DFT results

Pb3Sn2SSe4 in I4/mmm, (100) surface, 6.4 Å film / DFT (PBEsol) / vacuum work function 4.11 eV